Compound, Space group, System, Functional, Result
intermetallic Ti4TaRu5, P4/mmm, -, GAM, calculated band gap 0.00 eV
intermetallic Cu2Al5, -, "thin film exposing the (101) face, about 8 Å thick, with Pt for the outermost Cu", HSE06 hybrid DFT, work function 4.29 eV
zinc sulfide, P3m1, "Ge on the Zn site (site 1 of 8), 1 in 24", MACE-MPA-0 (machine-learned potential), substitution energy 2.26 eV
La2TaNbO8, Cm, -, TASK, electron effective mass 1.19 m_e